Calculated properties

| crystal | system | functional | result |
|---|---|---|---|
| first intermediate in the aqueous cleavage of the Si-C bond of Si(OH)F2-CH2SiH3 (a cluster model of SiC or SiCO) by two HF | 3 further explicit waters, etchant at 1 mol/L, its parts already together, associative path; at this point: adduct | ωB97M-V/SMD//B3LYP-D4 | Si-C Wiberg bond order (bond to the leaving group) 0.78; IAO atomic charge at the Si centre 1.93 e; partial charge on the leaving carbon from intrinsic atomic orbital analysis -1.13 e |
| second transition state in the aqueous cleavage of the Si-C bond of Si(OSiH3)(OH)2-CH3 (a cluster model of a low-k organosilicate) by F⁻ with NH4⁺ | 3 further explicit waters, etchant at 1 mol/L, its parts already together, associative path; at this point: Si-C breaks and H transfer | ωB97M-V/SMD//B3LYP-D4 | Si-C Wiberg bond order (bond to the leaving group) 0.24; IAO atomic charge at the Si centre 1.91 e; partial charge on the leaving carbon from intrinsic atomic orbital analysis -0.99 e |
| third transition state in the aqueous cleavage of the Si-C bond of SiF3-CH2NH2 (a cluster model of a low-k film, as made or after a plasma) by HF | 3 further explicit waters, etchant at 1 mol/L, associative path; at this point: Si-C breaks and H transfer | ωB97M-V/SMD//B3LYP-D4 | Si-C Wiberg bond order (bond to the leaving group) 0.26; IAO atomic charge at the Si centre 2.00 e; partial charge on the leaving carbon from intrinsic atomic orbital analysis -0.58 e |
| first transition state in the aqueous oxidation of the Si-C bond of Si(OH)F2-CH2SiH3 (a cluster model of SiC or SiCO) by HO2⁻ | 3 further explicit waters, etchant at 1 mol/L, multistep oxidation; at this point: Si-O forms | ωB97M-V/SMD//B3LYP-D4 | Si-C Wiberg bond order (bond to the leaving group) 0.79; IAO atomic charge at the Si centre 1.91 e; partial charge on the leaving carbon from intrinsic atomic orbital analysis -1.14 e; Wiberg bond index of the forming Si–O bond 0.14 |
| first intermediate in the aqueous cleavage of the Si-C bond of SiF3-C6H5 (a cluster model of a low-k film, as made or after a plasma) by HF2⁻ | 3 further explicit waters, etchant at 1 mol/L, associative path; at this point: adduct | ωB97M-V/SMD//B3LYP-D4 | Si-C Wiberg bond order (bond to the leaving group) 0.73; IAO atomic charge at the Si centre 1.95 e; partial charge on the leaving carbon from intrinsic atomic orbital analysis -0.45 e |